1. melt-quenched amorphous InGaZnO4 (quench rate 3 K/ps), O atom (bonded to 2 In, 1 Ga and 1 Zn; 3.91 Å from the defect) at an O vacancy holding one H (charge +1; as H on metal; the missing O was bonded to 2 Ga and 1 Zn; nearest metals Ga at 1.7 Å, Zn at 1.8 Å, Ga at 2.1 Å, Zn at 3.6 Å and In at 3.6 Å): r²SCAN (remark: not checked against measurements; a learned potential made the glass; includes a lasting rearrangement of the glass; without the cell's charged background, about 0.2 eV higher per unit of positive charge; with the core hole its sign may differ) initial-state O 1s core-level binding energy shift relative to the O average in the defect-free film 0.26 eV, O 1s BE shift (initial state only, same atom, defective minus pristine) 0.11 eV